Computed values

hydroxylated m-ZrO2(-111) at a bridging OH coverage of 4.5 nm⁻², N atom (bonded to 2 C and Zr; one of 2 alike) of intact adsorbed Zr(NMe2)4, surface coverage 0.75 nm⁻² by r2SCAN ΔSCF on r2SCAN+rVV10 geometries (remark: not checked against measurements; a bond of the surface opens) → core-level N 1s binding-energy shift (relative to N bonded to 2 C and Zr in gaseous Zr(NMe2)4) -0.58 eV, initial-state part of the N 1s shift (relative to N bonded to 2 C and Zr in gaseous Zr(NMe2)4) 0.33 eV, final-state (screening) part of the N 1s shift (relative to N bonded to 2 C and Zr in gaseous Zr(NMe2)4) -0.91 eV
zirconium nitride (ZrN) (Fm-3m), Sb_i center by optB86b-vdW on r2SCAN geometries (remark: not checked against measurements; it pushes an atom of N off its site) → solution energy (against bulk Sb) 12.01 eV
clean molybdenum (110) surface, ordered monolayer of the amine C6H7N (R-NH2 → RNH2*, R = phenyl) by BEEF-vdW on rev-vdW-DF2 geometries (remark: not checked against measurements; a small difference, which magnifies errors) → reaction energy per added molecule (on going from 4.09 to 4.77 per nm², negative if favourable) -0.7 eV
the gas-phase dissociation La(SiMe3)Cl2 → LaCl2 + SiMe3 by ωB97M-V//ωB97X-D3(BJ) (remark: not checked against measurements) → bond dissociation energy at 0 K 2.46 eV
ZnF2(110) surface with one added formula unit of ZnF2, ligand transfer F* + Hhfac → hfac* + HF, which hands hfac to the added Zn atom (originally bonded to 5 F), 1.65 nm² slab cell by HSE06-D3(BJ)//r2SCAN+rVV10 (remark: r2SCAN+rVV10 missed its lab check on barriers) → activation barrier (from the adsorbed state) 0.56 eV, transition-state energy (relative to the separated reactants) -0.69 eV, reverse barrier (from the adsorbed products) 0.46 eV
Au (Fm-3m), Co on Au's site by PBEsol on r2SCAN geometries (remark: not checked against measurements) → solution energy (against bulk Co) 0.88 eV
H interstitial in low-density amorphous InGaZnO4 (5.24 g/cm³), structure 8, 168 atoms per cell, EF = EC, μ = ½E(H2) by DFT-HSE06 (remark: a learned potential made the glass; the activation energy is too high, to judge by measurements) → lowest formation energy plus long-range migration barrier (charge +1) 0.29 eV
wurtzite GaN (P63mc), Ge on Ga's site next to interstitial F, charge +1, spin 1/2, about C1 symmetry, nucleus: Ge with 4 N at 1.89 to 1.91 Å, part of the defect, 4.11 Å from the atom with the most spin by r2SCAN on HSE06 geometries (remark: this charge is never the stable one) → quadrupole coupling eQVzz/h of ⁷³Ge -12.7 MHz, net spin on the atom (in its Voronoi cell) 0.000 electrons
H3O⁺-mediated Hf–O bond hydrolysis in Hf(OH)3–OHf(OH)3 (HfO2 cluster model) in aqueous solution, hydrolysis in 1 M etchant with 2 extra explicit solvent waters by LC-ωPBE-D3(BJ)/SMD//B3LYP-D4 (remark: this method missed its lab check; includes the metal's uptake of water; the metal may hold too few waters; forms with a further bridge, which can be much lower, were left out) → Gibbs energy of the reactant complex relative to the separated reactants (25 °C) -109.7 kJ/mol, Gibbs energy of the transition state relative to the separated reactants (Hf-O breaks, 25 °C) -54.3 kJ/mol, Gibbs energy of the product complex relative to the separated reactants (25 °C) -67.8 kJ/mol
gaseous V(NtBu)Cl3, name: (tert-butylimido)trichlorovanadium by G0W0@ωB97X-D3(BJ)//ωB97X-D3(BJ) (remark: not checked against measurements) → binding energy of occupied level 1 (counted from the highest, with levels of like energy grouped) 10.5 eV, binding energy of occupied level 2 (counted from the highest, with levels of like energy grouped) 11.2 eV, binding energy of occupied level 3 (counted from the highest, with levels of like energy grouped) 12.0 eV, binding energy of occupied level 4 (counted from the highest, with levels of like energy grouped) 12.1 eV, binding energy of occupied level 5 (counted from the highest, with levels of like energy grouped) 12.5 eV, binding energy of occupied level 6 (counted from the highest, with levels of like energy grouped) 12.9 eV
alpha-germanium, Co_Ge center, at the measured lattice, charge 0, spin 1/2, about C3v symmetry, nucleus: Ge with 4 Ge at 2.45 to 2.47 Å, 3.97 Å from the atom with the most spin, mean of 6 alike by DD-PBE0 on HSE06 geometries (remark: may be spin-contaminated; the isotropic part lacks core polarization) → isotropic ⁷³Ge hyperfine coupling a -2.16 MHz, axial ⁷³Ge hyperfine coupling b (A∥ = a + 2b) 0.69 MHz
a bilayer of HfSSe (Se-Hf-S from the bottom) on HfSSe (S-Hf-Se from the bottom) in AbC AbC stacking, sites lettered from the bottom, anions in capitals by r2SCAN+rVV10 (remark: not checked against measurements) → interlayer spacing between the facing atomic planes 3.130 Å, interlayer shear mode of rigid layers 15.5 cm-1, interlayer breathing mode of rigid layers 28.5 cm-1
diamond(100)-(2×1), with one H on each dimer atom, etch step (*C)2(*CH)CH + HF(g) → (*C)2CHF + *CH2 (HF breaking the C-C dimer bond), 1.01 nm² cell by HSE06-D3(BJ)//r2SCAN+rVV10 with a ωB97M-V cluster correction (remark: not checked against measurements) → adsorption energy before reaction (negative if bound) -0.13 eV, reaction energy (from the separated reactants to the product) 1.50 eV
perovskite BaZrO3 with 1 Na for Ba and 1 F for O in 8 formula units, lowest arrangement found, stress-free, space group Amm2, pseudocubic axes a ≤ b ≤ c, single domain at 0 K and fixed strain by DFT (LDA) (remark: the same calculation in r2SCAN+rVV10 missed its lab check; a very soft mode makes the permittivity uncertain along one axis; its symmetry isn't settled) → lower bound on the mean static permittivity 55, lower bound on the static permittivity along a 59, lower bound on the static permittivity along b 59, static permittivity along c 48.8
Si-O bond rupture in the Si(CH2NH2)(OH)2-OSiH3 model cluster by water in aqueous solution, representing a low-k film or a silane monolayer, associative pathway in pure water, 3 extra explicit H2O by r2SCAN-D4/SMD//B3LYP-D4 (remark: this method missed its lab check; the change with temperature is unreliable) → log10 of the Eyring rate per bond in s⁻¹ (160 °C, in pure water) 5.4
substitutional Ta on an Hf site near the amorphous HfO2/amorphous SiO2 interface, d = 0.1 Å from interface 2 into a-HfO2, local coordination 7 × O by DFT-HSE06 (remark: one site in one model) → net spin moment (charge state -2) 1 μB, length of the Ta atom's shortest bond, to O (charge state -2) 2.027 Å, intrinsic atomic orbital (IAO) charge of the Ta atom (charge state -2) 1.44 e, largest Hirshfeld spin of one atom, on Ta (charge state -2) 0.75 μB